Computed values

compound & system & theory & length of the new Ti-O bond in the product [Å] & length of the new O-Zn bond in the product [Å] \\
\hline
bare wz-ZnO(10$\bar{1}$0) surface & reaction Ti(OiPr)4 → Ti(OiPr)3* + OiPr* (dissociative adsorption), 1.34 nm² supercell & r2SCAN+rVV10 & 1.78 & 2.00 \\